r²SCAN predicts that ordered Hf0.5Zr1.5NiGeSi [No. 8] (-1.5% (010) biaxial strain) has an atomic volume of 16.0 Å3/atom.
r²SCAN predicts that Rh4NiPt5 [No. 156] (using the Rh4NiCu5 cell parameters) has a computed E_gap of 0.00 eV.